{"compound": "c-indium oxide", "system": "Si at the In position neighboring an O vacancy, charge-state-specific ground-state geometry", "method": "HSE06", "remark": "not checked against measurements", "lowest principal elastic dipole moment at charge +3 and EF = Ev (positive sign: defect expands the lattice) [eV]": -11.7, "intermediate principal component of the defect elastic dipole in charge state +3, Fermi energy at the valence-band maximum, positive for a defect that expands the host [eV]": -1.2, "P_max(q = +3, EF = E_VBM), largest eigenvalue of the elastic dipole tensor (positive = expansion) [eV]": 3.2}
{"compound": "one Au atom on free-standing pristine monolayer 1H-WSe2, at 6% biaxial tension", "system": "at the transition state for passing through", "method": "r2SCAN+rVV10", "atom-to-midplane distance of the sheet [Å]": 1.09, "Bader charge on the Au atom [e]": -0.28, "Hirshfeld moment on Au [μ_B]": 0.04, "net magnetic moment (spin) [μ_B]": 1, "shortest Au–Se interatomic distance [Å]": 2.44, "shortest Au–W interatomic distance [Å]": 2.61}
{"compound": "4H-silicon carbide", "system": "P at the Si position neighboring a C self-interstitial, 4H polytype, charge +1, spin 1, on the hexagonal site of Si, about Cs symmetry, nucleus: P with 4 C at 1.70 to 1.82 Å, part of the defect, 2.61 Å from the atom with the most spin", "method": "HSE06", "remark": "the isotropic part lacks core polarization", "³¹P principal hyperfine coupling constant (smallest in magnitude) [MHz]": 145, "intermediate-magnitude principal value of the ³¹P hyperfine tensor [MHz]": 150, "³¹P HFC Azz (principal value of largest magnitude) [MHz]": 178}
{"compound": "gas-phase dissociative electron attachment e⁻ + SnMe3(NHMe) → SnMe3 + NHMe⁻", "method": "ωB97M-V//ωB97X-D3(BJ)", "remark": "not checked against measurements", "thermodynamic threshold energy at 0 K [eV]": 2.58}
{"compound": "diffusion of the Rh self-interstitial along the coincidence interface of RhAl(110) with O-terminated α-quartz SiO2(0001)", "system": "matched at 10:6 surface cells, rotated by 0°, SiO2 strained by 0.9% and -1.1%", "method": "r2SCAN", "remark": "this method missed its lab check; an idealized interface; metastable, as the host can rebuild around the defect", "activation energy for migration along [001] [eV]": 3.53}
{"compound": "In-Ga-Zn oxide (amorphous, 4:1:1 metal atomic ratio)", "system": "O atom (bonded to 3 In; 1.87 Å from the defect) at interstitial H (charge -1; as a hydroxyl; nearest metals Ga at 2.3 Å, In at 2.4 Å, In at 2.6 Å, Zn at 2.7 Å and In at 2.7 Å)", "method": "LAK on r2SCAN geometries", "remark": "such values missed their lab check; a learned potential made the glass; metals trap two of the electrons, and in HSE06 such forms are almost never as stable as charge +1", "¹⁷O NMR quadrupolar coupling parameter C_Q [MHz]": 3.22}
{"compound": "V_Si near the Si3N4/Si(001) interface", "system": "1.1 Å into the Si from interface 2, at a site bonded to 2 N + 2 Si", "method": "TASK", "remark": "one site in one model; one charge is only metastable; includes a wider rearrangement of the stack; not converged with the cell's size; the same calculation in HSE06 missed its lab check", "Et − Ev (+2/+1), Si [eV]": 1.60, "Et − Ev (+1/0), Si [eV]": -0.71}
{"compound": "the gas-phase dissociative electron attachment e⁻ + IrI2 → IrI⁻ + I", "method": "ωB97M-V//ωB97X-D3(BJ)", "remark": "not checked against measurements; includes a large, rough spin-orbit shift; a ground state's spin is unsure", "thermodynamic threshold energy at 0 K [eV]": 0.73}